When orthorhombic CuAuSc [Cmcm] (same cell size and shape as ScNiCu) is calculated with r²SCAN, the density of states within about 0.2 eV of the Fermi energy is 0.459 states/eV per atom, the ħω_p (directional average) is 5.108 eV and the ρ0λ averaged over transport directions is 11.95 10⁻¹⁶ Ω m².
When tetragonal CuAg2W [P4/mmm] is calculated with LDA, the density of states within about 0.2 eV of the Fermi energy is 0.562 states/eV per atom.
We ran r2SCAN+D3(BJ)-ATM on tetragonal Ir2MoTiY [I-4m2] and found that its density of states within about 0.2 eV of the Fermi energy is 0.637 states/eV per atom.
We ran r2SCAN+SOC on tetragonal Zn2RuZr [P4/mmm] and found that its density of states within about 0.2 eV of the Fermi energy is 0.557 states/eV per atom and its average Fermi velocity is 5.014 10⁵ m/s.
When orthorhombic GaAu4Hf [Cmmm] is calculated with HSE, the density of states within about 0.2 eV of the Fermi energy is 0.177 states/eV per atom.
When Ti2PdRhZn2In2 [P-4m2] is calculated with LDA, the density of states within about 0.2 eV of the Fermi energy is 0.329 states/eV per atom.
We ran GGA-PBEsol on tetragonal SnPd5Si [P4/mmm] and found that its density of states within about 0.2 eV of the Fermi energy is 0.140 states/eV per atom.
We ran HSE on orthorhombic Al3Ag5 [Cmmm] and found that its density of states within about 0.2 eV of the Fermi energy is 0.180 states/eV per atom.
When orthorhombic InLi4La [Cmmm] is calculated with r2SCAN+SOC, the density of states within about 0.2 eV of the Fermi energy is 0.553 states/eV per atom.
We ran WC on tetragonal AuTa [P4/nmm] and found that its density of states within about 0.2 eV of the Fermi energy is 0.787 states/eV per atom and its average Fermi velocity is 5.061 10⁵ m/s.
When trigonal HfNi2As2 [P-3m1] is calculated with LAK, the density of states within about 0.2 eV of the Fermi energy is 0.538 states/eV per atom.
We ran HSE03 on InAl2P3 [Immm] and found that its density of states within about 0.2 eV of the Fermi energy is 0.367 states/eV per atom.
When tetragonal RuNb2 [I4/mmm] is calculated with revTPSS, the density of states within about 0.2 eV of the Fermi energy is 0.889 states/eV per atom and the average Fermi velocity is 4.043 10⁵ m/s.
We ran OFR2 on tetragonal NbSr2O4 [I4/mmm] (under uniaxial strain of -1% in the [110] direction) and found that its density of states within about 0.2 eV of the Fermi energy is 0.410 states/eV per atom, its energy relative to the unstrained structure is 0.624 meV/atom and its σ (uniaxial, tension positive) is -1.372 GPa.
We ran r²SCAN on orthorhombic In2Rb [Imma] and found that its density of states within about 0.2 eV of the Fermi energy is 0.634 states/eV per atom.
When tetragonal Al3Ru4W [I4/mmm] is calculated with r²SCAN, the density of states within about 0.2 eV of the Fermi energy is 0.298 states/eV per atom.
We ran r2SCAN+SOC on orthorhombic SnCu2Te3 [Imm2] ((010)-plane biaxial strain: +3%) and found that its density of states within about 0.2 eV of the Fermi energy is 0.126 states/eV per atom, its energy relative to the unstrained structure is 14.69 meV/atom and its average in-plane stress (σxx + σyy)/2 (tensile > 0) is 2.641 GPa.
We ran r²SCAN on tetragonal PdSrGe3 [I4mm] and found that its density of states within about 0.2 eV of the Fermi energy is 0.364 states/eV per atom, its ħω_p (directional average) is 5.246 eV, its ħω_p,ab is 5.721 eV, its c-axis unscreened plasma energy is 4.136 eV, its ρ0λ averaged over transport directions is 15.47 10⁻¹⁶ Ω m² and its bulk resistivity × MFP, basal plane is 13.65 10⁻¹⁶ Ω m².
We ran r²SCAN on cubic Sn2La [Fd-3m] (same cell size and shape as LaIn2) and found that its density of states within about 0.2 eV of the Fermi energy is 0.700 states/eV per atom, its ħω_p (directional average) is 5.018 eV and its ρ0λ averaged over transport directions is 13.29 10⁻¹⁶ Ω m².
We ran vdW-DF-cx on tetragonal IrTi2B2 [P4/mbm] and found that its density of states within about 0.2 eV of the Fermi energy is 0.445 states/eV per atom.
We ran GGA-PBEsol on tetragonal Ir2Zr2Ca [I4/mmm] and found that its density of states within about 0.2 eV of the Fermi energy is 0.709 states/eV per atom, its GH is 34.37 GPa, its E_Hill is 94.61 GPa, its C11 is 160.2 GPa, its C12 is 110.4 GPa and its C13 is 103.0 GPa.
We ran GGA-PBEsol on tetragonal Fe3WSi2 [P4/mmm] (+1.5% strain along [100], no Poisson relaxation) and found that its density of states within about 0.2 eV of the Fermi energy is 0.530 states/eV per atom, its energy relative to the unstrained structure is 3.905 meV/atom and its σ (uniaxial, tension positive) is 7.435 GPa.
We ran GGA-PBEsol on tetragonal Ga5FeHf [P4/mmm] and found that its density of states within about 0.2 eV of the Fermi energy is 0.379 states/eV per atom, its GH is 62.41 GPa, its E_Hill is 160.2 GPa, its C11 is 216.6 GPa, its C12 is 53.11 GPa and its C13 is 90.75 GPa.
We ran r²SCAN on MnP-type tungsten monophosphide (under uniaxial strain of +1% in the [100] direction) and found that its density of states within about 0.2 eV of the Fermi energy is 0.371 states/eV per atom, its energy relative to the unstrained structure is 1.058 meV/atom and its σ (uniaxial, tension positive) is 2.326 GPa.